Computed values

one H sitting in an O vacancy of amorphous In-Sn oxide having In:Sn = 5:1
functional: HSE06 (relaxed in HSE06)
remark: a learned potential made the glass; not checked against measurements; the RPA puts such levels lower in energy; some of its traps are shallow in r2SCAN, and may ionise in a larger cell; leaves out sites that trap nothing; at some sites another trap is over 1 eV lower
standard deviation over sites of the transition level (+1/-1): 0.36 eV
standard deviation over sites of the transition level (+1/-1, after any downhill hop at each charge): 0.48 eV

cyclo[C(CH$_{2}$O)CHCHCHCH]* → cyclo[C(CHO)CHCHCHCH]* + H* on Rh(100)
functional: harmonic transition-state theory on optB88-vdW//rev-vdW-DF2
remark: the same calculation in rev-vdW-DF2 missed its lab check on barriers
log10 of the forward rate constant in s⁻¹ (200 °C): 6.7
log10 of the forward rate constant in s⁻¹ (300 °C): 7.9
log10 of the forward rate constant in s⁻¹ (400 °C): 8.8
log10 of the backward rate constant in s⁻¹ (300 °C, per site at unit coverages): 4.5